Calculated properties

Calculations on an ordered alloy with gallium at a site fraction x = 1/16 on the tungsten sublattice of W (No. 229) (uncharged W₁₅Ga ordered cell, symmetry Pm-3m, pulled along [100] under uniaxial stress) with DFT (r2SCAN) yield a d(W–W) (most elongated W–W bond, tensile strain ε = 0%) of 3.181 Å, a d(W–W) (most elongated W–W bond, tensile strain ε = 1%) of 3.215 Å, a d(W–W) (most elongated W–W bond, tensile strain ε = 2.5%) of 3.266 Å, a d(W–W) (most elongated W–W bond, tensile strain ε = 5%) of 3.352 Å, a d(W–W) (most elongated W–W bond, tensile strain ε = 7.5%) of 3.440 Å and a d(W–W) (most elongated W–W bond, tensile strain ε = 10%) of 3.528 Å.